## clean amorphous InGaZnO4, surface O atom (bonded to Ga, and to W of the adsorbate; 0.2 Å below the adsorbate-free surface's top heavy atom) beside intact adsorbed WF6, surface coverage 0.86 nm⁻²
r2SCAN+rVV10 results
remark: one small patch, and a learned potential made the glass; partly dissociated, with a bond stretched by over 18%; a bond of the surface opens
bonded O–Ga distance: 1.86 Å
interatomic distance of the O-W bond (substrate to adsorbate): 1.79 Å